crystal, space group, system, method, E_vac − EF [eV]
As2K3Te4, C2/c, (021) face, DFT (r2SCAN), 4.5
Fe3C-type Pt3Si, -, (010) face, DFT (PBEsol), 5.3
Ca3Pd6Bi5, Immm, (001) surface, DFT (r2SCAN), 3.7
Y-Ni-Zn compound Y3Ni2Zn9, Immm, "(011) face, no spin", DFT (r2SCAN), 4.0